Calculated properties

formula & case & functional & remark & result \\
\hline
α-cristobalite SiO2(101) with a single-silanol surface concentration of 4.9 × 10¹⁴ cm⁻² & reaction O-H* + Si(OMe)4 → O-Si(OMe)3* + MeOH (first ligand exchange), 1.63 nm² supercell & HSE06-D3(BJ)//r2SCAN+rVV10 & r2SCAN+rVV10 missed its lab check on barriers; a higher saddle may lie on the way & activation barrier (from the adsorbed state) 1.22 eV; transition-state energy (relative to the separated reactants) 0.08 eV; reverse barrier (from the adsorbed products) 1.06 eV \\
GaN(0001) with 0.75 ML Cl (relative to top-layer Ga) & etch step *GaCl2 + *N + HF(g) + H2O(g) → *GaCl2-F + *N-H + H2O(g), where F is shared with Ga (HF splitting its H-F bond over GaCl2 and N, with H2O as the proton's relay), 1.05 nm² surface cell & rev-vdW-DF2//r2SCAN+rVV10 & not checked against measurements; a higher saddle may lie on the way; other bonds change too; the polar slab has an unscreened field; the saddle covers only a later part of the step & activation barrier (from the adsorbed state) 2.38 eV; transition-state energy (relative to the separated reactants) 1.13 eV \\